According to LAK with a full core hole on r2SCAN geometries, an O atom (neighbours Ga at 1.83 Å (which has 4 O), Ga at 1.91 Å (5 O), In at 2.07 Å (6 O)) in In-Ga-Zn oxide (amorphous, 2:1:1 metal atomic ratio) (defect-free, quenched sample 6, 1 eV broadening, energy scale calibrated to ZnO's measured peak) (remark: such values missed their lab check; a learned potential made the glass) has an O K-edge absorption threshold (taken at a cross-section of 0.25 Mb) of 532.42 eV, an O K-edge absorption centroid position in the 528–548 eV window of 538.80 eV, an energy of the 1st of 2 peaks in the oxygen K-edge X-ray absorption spectrum of 534.6 eV and a photon energy of O K-edge absorption peak 2 of 2 of 540.1 eV.

At the LC-ωPBE-D3(BJ)/SMD//B3LYP-D4 level, Si–Ge oxidation by H₂O₂(aq) in SiGe modeled as the Si(GeH₃)(SiH₃)(OH)-GeH₃ cluster (3 further explicit waters, etchant at 1 mol/L, multistep oxidation) (remark: this method missed its lab check; ωB97M-V's barriers for Ge and SiGe are far above those from measured etch rates) shows a Gibbs free energy barrier at 25 °C (largest rise from the reactants or any preceding minimum) of 108.9 kJ mol⁻¹ and a log10 of the Eyring rate constant per bond (s⁻¹) at 25 °C and 1 M etchant of -6.3.

According to r2SCAN+rVV10, lattice diffusion of Ru in Cu (remark: the same calculation in r2SCAN missed its lab check) has a migration energy of the Ru–vacancy pair on Cu sites of 1.28 eV.

At the PBEsol ΔSCF on r2SCAN+rVV10 geometries level, a surface Hf atom (bonded to 5 O and 2 F, and to O of the adsorbate; 1.4 Å below the adsorbate-free surface's top heavy atom) beside reacted hexafluoroacetylacetone (enol) (split into C5HF6O2 (on Hf) and H (on O)) on fluorinated monoclinic HfO₂(001) surface with 7.6 bridging F atoms per nm² (coverage 0.95 per nm²) (remark: its lab check passed, but had no case like this; one of several forms of this termination; the surface is metastable, as it has a lower form; other products may be lower; less sure for a transition metal in a compound) shows a hafnium 4f7/2 core-electron binding energy shift (ΔCEBE) from the same level in the substrate of 0.73 eV.

At the rev-vdW-DF2 level, Al/Ru-terminated RuAl(110) with adsorbed AlF₃ (remark: this method missed its lab check) shows a binding energy to the surface (negative if bound) of -1.66 eV and a formation energy referenced to solid Al and gas-phase HF and H₂ of -5.38 eV.

According to PBEsol on HSE06 geometries, the Zr–H complex (Zr_Y–Hᵢ) in cubic yttrium(III) oxide (space group Ia3̄) (charge -1, spin 1/2, on the Y site with 6 O at a mean 2.28 Å, about C1 symmetry, nucleus: Y with 6 O at 2.25 to 2.36 Å, 3.78 Å from the atom with the most spin) has a net spin within the atom's Voronoi cell of 0.068 electrons.

According to PBEsol on r2SCAN geometries, one impact of a neutral 5 eV F atom on free monolayer of h-BN (incident along the normal, aimed at a point 0.1 Å from the highest B atom, on a line that passes 0.10 Å from B at the top and 1.38 Å from N at the top, slab at 0 K, at the moment of the greatest force on the projectile) (remark: not checked against measurements; one trajectory, not a mean) has a relative potential energy (reference: substrate at rest, projectile far from the surface) of 2.74 eV.

At the HSE06 on r2SCAN+rVV10 geometries level, Zn and Ti co-doped wurtzite GaN (8.33% and 8.33% of cation sites, respectively) ((0001) film at -2% biaxial strain, one quasi-random Ga40Zn4Ti4N48 cell, uniform polarization reversal through the layered hexagonal structure) shows a calculated bandgap energy (at the transition state) of 3.0 eV.